Calculated properties

superlattice of alternating (001) layers of rock-salt MgO and BeO, 7:1 cation-layer sequence, relaxed to zero stress, P21, apc ≤ bpc by PBEsol on r²SCAN+rVV10 geometries (remark: not checked against measurements; functionals give different space groups) -> mean Born dynamical charge of oxygen in the a direction -1.93 e, average Born effective charge of O along the b axis -1.96 e, site-averaged BEC of O along c -1.97 e
aqueous conversion of [FeCl2(H2O)4] (octahedral, quintet) to [FeCl2(H2O)3] (trigonal bipyramidal, quintet), liquid water as the balancing species by r²SCAN-D4/SMD//B3LYP-D4 with no outer waters (remark: not checked against measurements) -> standard free energy change ΔG° at 25 °C -10.8 kJ/mol
low-density a-InGaZnO4 model with ρ = 5.53 g·cm⁻³, O atom (bonded to 2 In and 1 Ga at 1.87 to 2.10 Å), pristine structure from quench run 2 by DFT-r2SCAN (remark: such values missed their lab check; a learned potential made the glass) -> ¹⁷O quadrupole coupling C_Q (eQV_zz/h) 3.44 MHz, ηQ 0.37
amorphous In-Ga-Zn oxide (In:Ga:Zn = 3:1:2), O atom (bonded to 2 In, 1 Ga and 1 Zn; 3.84 Å from the defect) at an O vacancy (charge 0; the missing O was bonded to 1 In and 3 Zn; nearest metals In at 1.7 Å, Zn at 2.0 Å, Zn at 2.3 Å, Zn at 2.5 Å and Zn at 3.4 Å) by DFT-r2SCAN (remark: not checked against measurements; a learned potential made the glass; it may ionize in a larger cell; with the core hole its sign may differ) -> O 1s BE shift (initial state only) vs. mean O BE of the defect-free film 0.00 eV, O 1s binding energy shift without final-state effects, relative to the same atom in the absence of the defect -0.07 eV
Ge-alloyed polar Pca2₁ Hf0.5Zr0.5O2 with Ge on 6.25% of cation sites, film orientation (001), biaxial strain -1%, alloy model: one Hf15Zr15Ge2O64 SQS, domain state: single, tensor axes: 1 = long axis, 3 = P direction from the fluorite reference by DFT-r2SCAN (remark: not checked against measurements) -> stiffness tensor element c44 87 GPa, stiffness tensor element c55 73 GPa, stiffness tensor element c66 119 GPa
alpha-quartz silica [P3_221], B substitutional on Si neighboring an Al substitutional on Si, charge -1, spin 1/2, about C1 symmetry, nucleus: Si with 4 O at 1.60 to 1.62 Å, 3.61 Å from the atom with the most spin by PBEsol on HSE06 geometries (remark: HSE06, which gave the structure, may spread the hole too far) -> ∫(ρ↑ − ρ↓) dV over the atom's Voronoi cell 0.002 electrons
amorphous In-Ga-Zn-O (In:Ga:Zn = 2:1:3), O atom (bonded to 1 In and 3 Zn; 3.07 Å from the defect) at an O vacancy holding one H (charge -1; as H on metal; the missing O was bonded to 2 In, 1 Ga and 1 Zn; nearest metals In at 2.1 Å, Zn at 2.1 Å, Ga at 2.1 Å, In at 2.2 Å and Zn at 3.3 Å) by HSE06 on r²SCAN geometries (remark: such values missed their lab check; a learned potential made the glass; metals trap two of the electrons, and in HSE06 such forms are almost never as stable as charge +1; includes a lasting rearrangement of the glass) -> ¹⁷O quadrupole coupling C_Q (eQV_zz/h) 1.80 MHz
an O vacancy near the interface of monoclinic HfO2(001) on amorphous SiO2, 3.5 Å into the amorphous SiO2 from interface 2, at a site bonded to 2 Si by DFT-HSE06 (remark: one site in one model; a metastable level; this method missed its lab check) -> vertical +1→0 transition level above the VBM of monoclinic HfO2 3.15 eV, structural relaxation energy after vertical charging, q = +1 to q = 0 2.06 eV, mass-weighted structural difference between the equilibrium geometries in charge states +1 and 0 3.3 amu^½ Å
hydrogen interstitial (H_i) in amorphous Ga-Zn oxide with Ga:Zn = 5:1, mean over 20 sites with 2 Ga around the hydroxyl's O by DFT-HSE06 (remark: a learned potential made the glass; not checked against measurements) -> lowest single-hop barrier, charge +1, proton hopping to another O 0.69 eV
gaseous NiCp, name: (cyclopentadienyl)nickel by ωB97M-V//ωB97X-D3(BJ) (remark: not checked against measurements) -> vertical EA 0.50 eV
Y-doped polar orthorhombic Hf0.5Zr0.5O2 (Pca2₁) with Y on 6.25% of cation sites and charge-compensating vacancies on 1.56% of O sites, (001) film, equibiaxial strain -1%, one SQS realization (Hf15Zr15Y2O63), lowest unconstrained path found for polarization switching in 32 f.u. by HSE06 on r²SCAN+rVV10 geometries -> computed band-gap energy (at the transition state) 5.19 eV
single Ru atom on suspended single-layer InSe with one V_Se in the top face by RPBE on r²SCAN+rVV10 geometries (remark: the same calculation in r2SCAN+rVV10 missed its lab check) -> Eb at the lowest-energy site, relative to the free atom (positive = bound) 5.41 eV, saddle-point energy for passing through, measured from the free-atom limit -1.46 eV, energy of the most strongly bound site measured from the adatom state on the pristine sheet -4.42 eV, energy difference between the penetration transition state and an adatom on the pristine sheet, positive if the transition state is higher -0.46 eV
the gas-phase dissociative electron attachment e⁻ + MoO2Cl2(OMe2) → MoO2Cl(OMe2) + Cl⁻ by r²SCAN-D4//ωB97X-D3(BJ) (remark: not checked against measurements) -> 0 K thermochemical threshold energy 0.18 eV
4H-silicon carbide, N interstitial defect, 4H polytype, charge -1, atom: Si with 1 N at 1.63 Å and 3 C at 1.85 to 1.88 Å, 1.6 Å from the defect by PBEsol ΔSCF on r²SCAN geometries (remark: such values missed their lab check; the frozen core may make Si's shifts 10 to 20% too large) -> Si 2p binding energy shift with respect to the corresponding site in the pristine bulk -0.95 eV, Si 2p core-level binding energy shift relative to the average over Si sites in the perfect crystal -0.93 eV
PtAl2 [Fm-3m], N trapped at a vacancy of Al, N next to 4 Al, one Pt atom moved from its own site to a site of Al, including the vacancy's formation, N taken from NH3 with release of H2, removed Al referred to the pure element by r²SCAN+rVV10 on rescaled r²SCAN geometries (remark: not checked against measurements) -> dissolution energy neglecting zero-point vibrations 3.56 eV, solution energy including r2SCAN zero-point energy 3.12 eV
amorphous HfO2 surface with an OH density of 6.7 nm⁻², HfCl4 adsorbed on a full inhibitor layer of butylphosphonic acid (bound by BuPO3H2 + OH* → PC4H10O3* + H2O; 3.3 per nm²), less one molecule per cell,, slab cell with a surface area of 1.19 nm² by rev-vdW-DF2//r²SCAN+rVV10 (remark: not checked against measurements; includes a rearrangement of the surface; one patch of a glass that a learned potential made) -> adsorption energy for molecular (undissociated) adsorption, negative if favorable -1.52 eV
amorphous Ga-Zn-O with Ga:Zn = 1:2, O atom (bonded to 1 Ga and 3 Zn; 3.94 Å from the defect) at an O vacancy holding one H (charge +1; as H on metal; the missing O was bonded to 2 Ga and 1 Zn; nearest metals Ga at 1.8 Å, Zn at 1.9 Å, Zn at 2.5 Å, Ga at 3.2 Å and Zn at 3.6 Å) by HSE06 on r²SCAN geometries (remark: such values missed their lab check; a learned potential made the glass; includes a lasting rearrangement of the glass) -> ¹⁷O quadrupole coupling C_Q (eQV_zz/h) -0.98 MHz
ZnO(10-10) (wurtzite, hydroxylated, terminal OH 3.0/nm², bridging OH 3.0/nm², H2O 3.0/nm²), band of the wag of OH2 bonded to Zn (mixed with the rock of OH2 bonded to Zn; 4 modes per cell), A_cell = 1.3 nm² by DFT-PBEsol (remark: such values missed their lab check in r2SCAN+rVV10) -> harmonic band position averaged over modes with intensities as weights 1090 cm⁻¹
gaseous IrO2(OH), name: hydroxodioxoiridium by ωB97M-V//ωB97X-D3(BJ) (remark: not checked against measurements; spin-contaminated) -> anion VDE 2.70 eV
reaction BH2(NCO)⁺(g) → BH2(g) + NCO⁺(g) by ωB97M-V//ωB97X-D3(BJ) (remark: not checked against measurements) -> energy of dissociation at 0 K 7.03 eV
bare Ru(0001), C atom (bonded to 3 H and C; one of 2 alike) of intact adsorbed SiMe3(NEt2), coverage 0.99 per nm² by r²SCAN ΔSCF on r²SCAN+rVV10 geometries (remark: not checked against measurements) -> initial-state part of the C 1s shift (relative to C bonded to 3 H and C in gaseous SiMe3(NEt2), after adding the adsorbate-free surface's work function) 1.99 eV
Al(acac) adsorbed on Al/Ni-terminated NiAl(110), acac: acetylacetonate by rev-vdW-DF2 -> minimum bond length from adsorbed-species aluminum to surface nickel 2.34 Å, shortest aluminum-aluminum bond from adsorbate to surface 2.85 Å, largest C-C bond length inside the adsorbate 1.49 Å, intra-adsorbate Al–O bond length 1.83 Å, intra-adsorbate C–O bond length 1.30 Å
the gas-phase dissociative electron attachment e⁻ + GeMe3Br → GeMe3⁻ + Br by r²SCAN-D4//ωB97X-D3(BJ) (remark: not checked against measurements) -> 0 K thermochemical threshold energy 2.73 eV
zinc-blende boron phosphide, Sn substitutional on B, charge state +1 by DFT-HSE06 (remark: from a small supercell, whose images affect the defect strongly) -> Sn–P distance to the 4 nearest P neighbors 2.31 Å, longitudinal force constant ΦL(Sn–P) for the 4 P atoms nearest to Sn 16.6 eV/Å²